Calculations on CrSn₂O₅ (chromium tin oxide) (P1̄) with r2SCAN+U yield a resistivity times mean free path along worst axis of 211 ×10⁻¹⁶ Ω m². With r2SCAN, we obtain for Zr3RhPdAuZn3 (P-6) a resistivity times mean free path along worst axis of 32.8 ×10⁻¹⁶ Ω m². Calculations on Mn₂Pd₂Au intermetallic (C2/m) with r2SCAN yield a resistivity times mean free path along worst axis of 28.0 ×10⁻¹⁶ Ω m². With r2SCAN, we obtain for La₂TiIr₃Si₄ (lanthanum titanium iridium silicide) (P4̄m2) a resistivity times mean free path along worst axis of 32.2 ×10⁻¹⁶ Ω m². With r2SCAN, we obtain for La₂Au₃Zn₄Sn intermetallic (P4̄m2) a resistivity times mean free path along worst axis of 38.1 ×10⁻¹⁶ Ω m². With r2SCAN, we obtain for ScRuIr₂B (scandium ruthenium iridium boride) (P4/mmm) a resistivity times mean free path along worst axis of 19.3 ×10⁻¹⁶ Ω m². Calculations on LaY₂ScO (lanthanum yttrium scandium oxide) (P4/mmm) with r2SCAN yield a resistivity times mean free path along worst axis of 29.2 ×10⁻¹⁶ Ω m². With r2SCAN, we obtain for La₈CoRh₂Pd intermetallic (P2/m) a resistivity times mean free path along worst axis of 35.7 ×10⁻¹⁶ Ω m².